{"formula": "tetragonal vanadium disilicide", "sg": "No. 139", "xc": "r²SCAN", "crystallographic density Dx [g/cm^3]": 4.722, "mean nearest-neighbour distance [Å]": 2.547, "a-axis lattice constant [Å]": 3.119, "unit-cell parameter c [Å]": 7.745, "Si-site bond length averaged over the 10 nearest neighbours [Å]": 2.562, "measured": "VSi2 (C40, P6222): density 4.628 g/cm³ (X-ray)"}